Calculations on intermetallic Ca$_2$Rh$_3$Zn [R-3m] with PBEsol yield an average volume per atom of 17 Å^3/atom.
Calculations on EuNi4Sb2 [I4/mcm] with r²SCAN yield an average volume per atom of 16 Å^3/atom.
Calculations on B5Al3PSb7 [Pmm2] (-1.6% uniaxial strain along [100]) with MACE-MPA-0 (machine-learned potential) yield an average volume per atom of 21 Å^3/atom.
Calculations on intermetallic TaAg$_8$ [I4/mmm] ((001) in-plane biaxial strain of +0.8%) with PET-OMat-S (machine-learned potential) yield an average volume per atom of 18 Å^3/atom.
Calculations on intermetallic ZrTaNb$_6$ [Amm2] with r²SCAN yield an average volume per atom of 19 Å^3/atom.
With PBEsol, we obtain for intermetallic Y$_4$PtGa$_3$ [Imm2] an average volume per atom of 23 Å^3/atom.
With PBEsol, we obtain for ε-FeSi [P2$_1$3] (P = 4 GPa) an average volume per atom of 11 Å^3/atom.
With r²SCAN, we obtain for HfNb2P [Cmcm] (+3% biaxial strain in the (001) plane) an average volume per atom of 18 Å^3/atom.
With PBEsol, we obtain for Mo$_4$AuGeC$_2$ [P-6m2] an average volume per atom of 13 Å^3/atom.
Calculations on intermetallic Fe$_5$Co$_6$In [Immm] ((001) in-plane biaxial strain of -0.8%) with PBEsol yield an average volume per atom of 11 Å^3/atom.
Calculations on intermetallic Ni$_7$PtSn$_8$ [P-3m1] (-0.75% strain applied along the [1-100] axis) with HSE06 yield an average volume per atom of 17 Å^3/atom.
Calculations on MnHg3Se4 [P-43m] (+0.5% biaxial strain in the (111) plane) with r2SCAN+rVV10 yield an average volume per atom of 28 Å^3/atom.